Computed values

GGA-PBEsol gives Mg$_3$Y$_4$Co$_2$ (space group P2/m, monoclinic) (+0.75% [100] uniaxial strain) a density of states within about 0.2 eV of the Fermi energy of 0.888 states/eV per atom, an E(ε) − E(0) of 0.063 meV atom⁻¹ and a uniaxial stress (tension positive) of 0.210 GPa.
DFT-LDA gives CaGe$_2$S$_3$ (space group I4/mmm, tetragonal) an electron effective mass m* of 0.12 m_e.
HSE06 hybrid DFT predicts that ordered Cu$_3$Sn$_{0.5}$Ge$_{0.5}$ (space group P4/mmm, tetragonal) (remark: without LO-TO splitting) has a top zone-centre optical mode of 201 1/cm.
GGA-PBEsol predicts that Li2RhGa (space group F-43m) (-2.4% biaxial strain in the (001) plane) has a ρ of 5.983 g/cm^3, a mean NN distance of 2.564 angstrom, a shortest bond length from Li to its first coordination sphere of 2.564 angstrom, a first-shell Li bond distance (max.) of 2.564 angstrom and an ε$_⊥$ (normal to the (001) plane) of 3.458 %.